DFT results

crystal	system	theory	remark	⁶⁷Zn NQCC (C_Q) [MHz]
a-InGaZnO₄ (low density, 5.24 g/cc)	Zn atom (bonded to 4 O; to 5 O without the defect; 4.00 Å from the defect) at an O vacancy holding one H (charge +1; as H on metal; the missing O was bonded to 2 In and 1 Ga; nearest metals In at 2.0 Å, Ga at 2.0 Å, In at 2.1 Å, Ga at 3.0 Å and In at 3.5 Å)	LAK on r2SCAN geometries	such values missed their lab check; a learned potential made the glass	23.4